Simulation summary

DFT-r2SCAN gives Cu₃La₂CaSi₃ in P-6m2, No. 187 a total magnetic moment per atom of 0.00 μ_B/atom.
DFT-PBE predicts that MgScLa₂ in Fm-3m, No. 225 has a total magnetic moment per atom of 0.00 μ_B/atom.
DFT-HSE06 gives ordered Cs₀.₅Rb₀.₅S in Pmmn, No. 59 a computed minimum vertical gap between the valence and conduction bands of 2.96 eV.
DFT-PBEsol predicts that CdNa₂SiO₄ in I-4, No. 82 has a formation energy per atom of -2.05 eV atom⁻¹.
Our DFT code (PBEsol) predicts that Al2O3: α-Al2O3 with 1 O and 1 H added, in charge state −1, structure 6d7784 has an energy change from the start of -0.34 eV.
DFT-r2SCAN gives Si: silicon with 3 B added and 4 Si removed, in charge state −2, structure c2391c an energy change from the start of -0.28 eV.
DFT-r2SCAN predicts that K4Li6O5 in I4/mmm has a total magnetic moment per atom of 0.00 μ_B/atom.
DFT-r2SCAN predicts that Nb₈AsSe in P4/nmm, No. 129 has a total magnetic moment per atom of 0.00 μ_B/atom.
DFT-r2SCAN gives an interstitial hydrogen atom in Zr₂MgN₃ in Immm, No. 71 a H–host binding energy for a single guest atom of -1.46 eV, a ΔV on adding one H atom of 4.5 Å³ and a change in the cell's net magnetic moment due to a single hydrogen interstitial of 0.00 Bohr magnetons.
DFT-r2SCAN predicts that ZrO2: monoclinic ZrO2 with 1 C added and 3 O removed, in charge state −1, structure 0b9bea has an energy change from the start of -0.91 eV.
r2SCAN+rVV10 predicts that half-Heusler BiNiY (210) (spin-unpolarized) has an E_surf of 1.48 J/m².
DFT-HSE06 predicts that TaPbF₇ in P2₁/m, No. 11 has a computed minimum vertical gap between the valence and conduction bands of 6.96 eV.
DFT-r2SCAN predicts that AlIr₆Co in Fm-3m, No. 225 has a total magnetic moment per atom of 0.00 μ_B/atom.
DFT-r2SCAN gives NaYTiO4 in Pnma an electron self-trapping energy of 1.02 eV, a separation between the self-trapped electron level and the bottom of the conduction band of 2.28 eV and a Ti-centered electron polaron level depth of 2.28 eV.
VASP (PBE) and PyCCE gives ClV⁺ in strained 3C-SiC (ε = (+2, −2, +1)%, [¹³C] = 2.7%, [²⁹Si] = 7%) an isotropic ¹³C hyperfine coupling constant A_iso at C1 of 33.9 MHz, a number of nuclear memories per center of 0.937, a free-induction decay time T2* of 0.985 µs and a spin coherence time T2 of 0.963 ms.
DFT-HSE06 predicts that Ti₂CO₂ in P-3m1, No. 164 has a computed minimum vertical gap between the valence and conduction bands of 1.40 eV.